Calculated properties

Formula, System, Functional, Remark, Hf 4f7/2 CLS relative to the substrate component [eV]
bare m-HfO2(001) surface, "surface Hf atom (bonded to 5 O and H, and to Si of the adsorbate; 0.9 Å below the adsorbate-free surface's top heavy atom) beside intact adsorbed SiHMe3, adsorbed at a surface density of 0.95 × 10¹⁴ per cm²", HSE06 ΔSCF on r²SCAN+rVV10 geometries, "its lab check passed, but had no case like this; the surface is metastable, as it has a lower form; at best metastable, as a reacted form is lower; less sure for a transition metal in a compound", 0.02